Calculated properties

At the HSE level, NiCr2TiO6 (space group R3) shows a calculated least direct gap of 3.92 eV. At the HSE level, BaAsSe$_{2}$F (space group P$\bar{1}$) shows a calculated least direct gap of 2.30 eV and a calculated band gap with spin-orbit coupling of 2.10 eV. According to HSE, C$_{11}$H$_{9}$AuCl$_{3}$N (space group P$\bar{1}$) has a calculated least direct gap of 2.62 eV, a calculated band gap with spin-orbit coupling of 2.67 eV and a calculated least direct gap with spin-orbit coupling of 2.67 eV. At the HSE level, ordered BaSe$_{0.75}$S$_{0.25}$ (space group Cmmm) shows a calculated least direct gap of 2.85 eV, a calculated band gap with spin-orbit coupling of 2.72 eV and a calculated least direct gap with spin-orbit coupling of 2.72 eV. According to HSE, TaSb3O8 (space group Pc) has a calculated least direct gap of 3.87 eV, a calculated band gap with spin-orbit coupling of 3.50 eV and a calculated least direct gap with spin-orbit coupling of 3.86 eV. According to r²SCAN, KAcCu$_{2}$H$_{6}$ (space group C2/c) has a calculated least direct gap of 1.46 eV and a calculated band gap with spin-orbit coupling of 1.46 eV. According to HSE, Li2TlAgCl6 (space group R3) has a calculated least direct gap of 2.27 eV, a calculated band gap with spin-orbit coupling of 2.24 eV and a calculated least direct gap with spin-orbit coupling of 2.24 eV. At the HSE level, fluorpyromorphite (Pb$_{5}$(PO$_{4}$)$_{3}$F) shows a calculated least direct gap of 5.23 eV, a calculated band gap with spin-orbit coupling of 4.57 eV and a calculated least direct gap with spin-orbit coupling of 4.73 eV. According to HSE, Li$_{4}$CrSnO$_{6}$ (space group C2) has a calculated least direct gap of 2.59 eV and a calculated band gap with spin-orbit coupling of 2.55 eV. According to HSE, Cs$_{2}$ZnBr$_{4}$ (space group P2$_{1}$/m) has a calculated least direct gap of 5.02 eV and a calculated band gap with spin-orbit coupling of 4.94 eV. At the HSE level, ZnInAlTe$_{4}$ (space group I$\bar{4}$) shows a calculated least direct gap of 2.17 eV, a calculated band gap with spin-orbit coupling of 1.62 eV and a calculated least direct gap with spin-orbit coupling of 1.87 eV. At the HSE level, PtSiS (space group P2$_{1}$3) shows a calculated least direct gap of 2.21 eV, a calculated band gap with spin-orbit coupling of 1.96 eV and a calculated least direct gap with spin-orbit coupling of 2.16 eV. According to HSE, LiCaPdF6 (space group P42nm) has a calculated least direct gap of 2.63 eV. At the HSE level, Fr$_{3}$H$_{2}$F (space group Immm) shows a calculated least direct gap of 3.41 eV, a calculated band gap with spin-orbit coupling of 3.33 eV and a calculated least direct gap with spin-orbit coupling of 3.38 eV. According to HSE, Ag$_{2}$Cu$_{2}$O$_{3}$ (space group I4$_{1}$/amd) has a calculated least direct gap of 2.30 eV. In the lab, Ag2Cu2O3 (I41/amd) shows an optical gap of 2.2 eV (direct, RF magnetron sputtered film). According to HSE, Ca$_{3}$Si$_{4}$P$_{6}$ (space group P2$_{1}$/m) has a calculated least direct gap of 1.04 eV and a calculated band gap with spin-orbit coupling of 0.89 eV.